Simulation summary

* AlAg2BSe4(100) surface (I-4, no. 82), t_film = 14.4 Å: PBEsol+D3(BJ) (remark: doubtful: it includes the strain energy of another functional's geometry) E_surf 0.90 J m⁻²